Calculated properties

| Compound | System | Theory | Remark | N↑ − N↓ in the atom's Voronoi cell [electrons] | l = 1 component of the spin population in the atom's PAW sphere [electrons] | d-orbital spin population in the atom's PAW sphere [electrons] |
|---|---|---|---|---|---|---|
| baddeleyite-type hafnia | complex of a Ca dopant on a Hf site and a Nb dopant on a Hf site, charge 0, spin 1/2, about C1 symmetry, nucleus: Hf with 7 O at 2.04 to 2.22 Å, 2.21 Å from the atom with the most spin | hybrid DFT (HSE06) | this charge is never the stable one | -0.011 | -0.001 | -0.011 |